First-principles data

Crystal, Symmetry, Functional, Remark, B/G ratio, Longitudinal elastic wave velocity (v_l) [km/s], Shear wave velocity [km/s], Average sound speed v_avg [km/s], T_D [K], κ_min [W/(m·K)]
intermetallic Ta5Nb2Ni6, "R-3m, #166", r2SCAN, "metallic, and in good metals electrons carry most of the heat", 2.20, 5.30, 2.82, 3.15, 387, 1.0
Hf3RhPd2Al3, P-62m, r2SCAN, "metallic, and in good metals electrons carry most of the heat", 4.22, 4.54, 1.93, 2.18, 251, 0.70
intermetallic MnPdAu2, "I-4m2, #119", r2SCAN, "metallic, and in good metals electrons carry most of the heat", 3.11, 3.87, 1.84, 2.06, 243, 0.66
intermetallic ZrPt, "Cmcm, #63", r2SCAN, "metallic, and in good metals electrons carry most of the heat", 3.02, 4.54, 2.18, 2.45, 273, 0.69
SrCoAsO6, "P312, #149", r2SCAN+U, -, 2.14, 6.30, 3.38, 3.78, 486, 1.4
BaPtRuO6 (barium platinum ruthenium oxide), "P312, #149", r2SCAN, "metallic, and in good metals electrons carry most of the heat", 2.98, 4.67, 2.25, 2.53, 304, 0.84
Fe(NH3)2PO4, "P21/c, #14", r2SCAN+U, -, 2.21, 6.07, 3.22, 3.60, 520, 1.6
Rb3NaBe2F8, P-3m1, r2SCAN, -, 1.84, 4.26, 2.40, 2.67, 321, 0.82